First-principles data

- ZrAl4C4 [P-3m1], interstitial F: r²SCAN binding energy (BE) of one additional F atom 1.34 eV, ΔV on adding one F atom 7.2 Å3, Δμ_tot of the cell upon incorporation of a single F atom 0.00 μB
- Zr5O2N [C2/c], F in an interstitial position: r²SCAN binding energy (BE) of one additional F atom 3.73 eV, ΔV on adding one F atom 8.3 Å3, Δμ_tot of the cell upon incorporation of a single F atom 0.00 μB
- RuZr5Sb2 [I4/mcm], F in an interstitial position: GGA-PBEsol binding energy (BE) of one additional F atom 4.58 eV, ΔV on adding one F atom 6.7 Å3, Δμ_tot of the cell upon incorporation of a single F atom 0.00 μB
- MoSc3N4 [P2/c], F in an interstitial position: r²SCAN binding energy (BE) of one additional F atom -0.39 eV, ΔV on adding one F atom 12.5 Å3, Δμ_tot of the cell upon incorporation of a single F atom 1 μB
- Fe8Pt [I4/mmm], interstitial F: r²SCAN binding energy (BE) of one additional F atom 0.36 eV, ΔV on adding one F atom 13.7 Å3, Δμ_tot of the cell upon incorporation of a single F atom 1.73 μB
- Cu3Ti-type SnCu3, F in an interstitial position: r²SCAN binding energy (BE) of one additional F atom 1.48 eV, ΔV on adding one F atom 18.0 Å3, Δμ_tot of the cell upon incorporation of a single F atom 0.00 μB
- ordered InAs0.75P0.25 [Pmm2], F in an interstitial position: r²SCAN+rVV10 (remark: may include the filling of a band) binding energy (BE) of one additional F atom 2.47 eV
- vanadium tetraphosphide [C2/c], F in an interstitial position: r²SCAN binding energy (BE) of one additional F atom 1.16 eV, ΔV on adding one F atom 11.3 Å3, Δμ_tot of the cell upon incorporation of a single F atom 1 μB
- Ti2AlN [P63/mmc], interstitial F: r²SCAN binding energy (BE) of one additional F atom 2.68 eV, ΔV on adding one F atom 5.3 Å3, Δμ_tot of the cell upon incorporation of a single F atom 0.00 μB
- beta-diniobium carbide [P-31m], F in an interstitial position: r²SCAN binding energy (BE) of one additional F atom 1.28 eV, ΔV on adding one F atom 4.1 Å3, Δμ_tot of the cell upon incorporation of a single F atom 0.00 μB
- hexagonal gadolinium indate, F in an interstitial position: r²SCAN (remark: may include the filling of a band) binding energy (BE) of one additional F atom 0.90 eV
- m-zirconium dioxide, F in an interstitial position: r²SCAN binding energy (BE) of one additional F atom 0.23 eV, ΔV on adding one F atom -0.2 Å3, Δμ_tot of the cell upon incorporation of a single F atom 1 μB
- Ga12Pt7Sr2 [P-6], F in an interstitial position: r²SCAN binding energy (BE) of one additional F atom 3.05 eV, ΔV on adding one F atom 14.0 Å3, Δμ_tot of the cell upon incorporation of a single F atom 0.00 μB
- Ni15Co4Ge [P4/mmm], F in an interstitial position: r²SCAN binding energy (BE) of one additional F atom -0.66 eV, ΔV on adding one F atom 14.4 Å3, Δμ_tot of the cell upon incorporation of a single F atom 0.28 μB
- K2NiF4-type ZrBa2O4, F in an interstitial position: r²SCAN binding energy (BE) of one additional F atom 1.97 eV, ΔV on adding one F atom 9.5 Å3, Δμ_tot of the cell upon incorporation of a single F atom 1 μB
- CsCl-type ZnRh, F in an interstitial position: r²SCAN binding energy (BE) of one additional F atom -0.84 eV, ΔV on adding one F atom 15.2 Å3, Δμ_tot of the cell upon incorporation of a single F atom 0.00 μB
- Hf3Ge2 [P4/mbm], F in an interstitial position: r²SCAN binding energy (BE) of one additional F atom 3.56 eV, ΔV on adding one F atom 6.3 Å3, Δμ_tot of the cell upon incorporation of a single F atom 0.00 μB
- alpha-Sr2V2O7 [P-1], interstitial F: r²SCAN binding energy (BE) of one additional F atom 0.80 eV, ΔV on adding one F atom 12.1 Å3, Δμ_tot of the cell upon incorporation of a single F atom 1 μB
- GdBaO3 [R-3c], F in an interstitial position: r²SCAN (remark: with one O atom pushed out of its site, with the framework broken) binding energy (BE) of one additional F atom 3.46 eV
- Sn2Zn2Sb3P [C2], F in an interstitial position: r²SCAN+rVV10 (remark: may include the filling of a band) binding energy (BE) of one additional F atom 2.63 eV
- Fe5Al [C2/m], interstitial F: r²SCAN binding energy (BE) of one additional F atom 0.48 eV, ΔV on adding one F atom 12.3 Å3, Δμ_tot of the cell upon incorporation of a single F atom 0.73 μB
- Zr4N5 [C2/m], F in an interstitial position: r²SCAN binding energy (BE) of one additional F atom 3.62 eV, ΔV on adding one F atom 3.9 Å3, Δμ_tot of the cell upon incorporation of a single F atom 0.00 μB
- HfSc3N4 [Cmmm], F in an interstitial position: r²SCAN binding energy (BE) of one additional F atom 0.70 eV, ΔV on adding one F atom 12.2 Å3, Δμ_tot of the cell upon incorporation of a single F atom 0.00 μB
- GaCo5 [C2/m], F in an interstitial position: r²SCAN binding energy (BE) of one additional F atom -0.39 eV, ΔV on adding one F atom 13.7 Å3, Δμ_tot of the cell upon incorporation of a single F atom 0.46 μB
- Hf5Si4 [P41212], F in an interstitial position: r²SCAN binding energy (BE) of one additional F atom 2.84 eV, ΔV on adding one F atom 9.0 Å3, Δμ_tot of the cell upon incorporation of a single F atom 0.00 μB
- WC-type tantalum nitride, F in an interstitial position: r²SCAN binding energy (BE) of one additional F atom -0.95 eV, ΔV on adding one F atom 10.4 Å3, Δμ_tot of the cell upon incorporation of a single F atom 0.00 μB
- Cu4Si [I4/m], F in an interstitial position: r²SCAN binding energy (BE) of one additional F atom 0.18 eV, ΔV on adding one F atom 16.6 Å3, Δμ_tot of the cell upon incorporation of a single F atom 0.00 μB
- Hf3YN4 [P63/mmc], F in an interstitial position: r²SCAN binding energy (BE) of one additional F atom 2.43 eV, ΔV on adding one F atom 11.0 Å3, Δμ_tot of the cell upon incorporation of a single F atom 0.00 μB
- MoZnN2 [P63mc], F in an interstitial position: r²SCAN binding energy (BE) of one additional F atom 1.05 eV, ΔV on adding one F atom 8.8 Å3, Δμ_tot of the cell upon incorporation of a single F atom 0.00 μB
- Cu15Ni [P-6m2], F in an interstitial position: r²SCAN binding energy (BE) of one additional F atom 0.08 eV, ΔV on adding one F atom 15.1 Å3, Δμ_tot of the cell upon incorporation of a single F atom 0.00 μB
- Ti8GaN4 [I4/m], F in an interstitial position: r²SCAN binding energy (BE) of one additional F atom 2.78 eV, ΔV on adding one F atom 8.3 Å3, Δμ_tot of the cell upon incorporation of a single F atom 0.00 μB
- AlMo2Nb2C3 [P63/mmc], F in an interstitial position: DFT-LDA binding energy (BE) of one additional F atom 2.81 eV, ΔV on adding one F atom 6.5 Å3, Δμ_tot of the cell upon incorporation of a single F atom 0.00 μB